Within r²SCAN, BeNaB$_3$O$_6$ [Pna2$_1$] is found to have a magnitude of C$_Q$(Be) of 0.289 MHz and a highest nuclear quadrupole resonance frequency of beryllium of 0.163 MHz. Within r²SCAN+rVV10, Zn$_2$Cs$_2$S$_3$ [C2/m] is found to have a m$_h$* along b of 0.58 m_e and a hole effective mass at 15° from the normal to the ab plane of 5.2 m_e. CrMnN$_2$ [I$\bar{4}$2d] was studied in r²SCAN, where its formation enthalpy equals -0.63 eV per atom. GaAu$_8$Cu$_2$ [C2/m] was studied in r²SCAN, where its unscreened Drude ħω_p equals 6.97 eV, its minimum principal-axis bare plasma energy ħω_p,min equals 6.77 eV, its −Re(ε)/Im(ε) at a wavelength of 633 nm equals 1.4, its absorptance averaged over the solar spectrum in the opaque limit equals 24 %, its visible light transmittance of a 10 nm film equals 40 % and its width of the hyperbolic frequency range equals 0.00 eV. Within r²SCAN+rVV10, C$_8$H$_{24}$Br$_2$N$_4$ [P2$_1$/c] is found to have a mean Bader charge on carbon atoms of 0.25 e, a mean Bader charge on hydrogen atoms of 0.17 e, a mean Bader charge on nitrogen atoms of -1.14 e and a mean Bader charge on bromine atoms of -0.74 e. monoclinic EuY2UN4 [P21/m, monoclinic] was studied in r²SCAN, where its electronic density of states N(E$_F$) with SO coupling equals 0.50 per eV per atom. Within r²SCAN, Pt$_7$La$_2$ [R$\bar{3}$m] is found to have a CIELAB lightness of 82, a CIELAB red-green coordinate a* of 0.00, a b* of 3 and a C* of 3. Within r²SCAN, Tb4Fe3B6 [C2/m] is found to have a shear modulus G of 40.3 GPa, an elastic modulus (E) of 107 GPa, a ν of 0.32, a volumetric mass density of 7.99 g/cm3, a bulk modulus (K) of 98.2 GPa and an elastic anisotropy (universal index) of 45.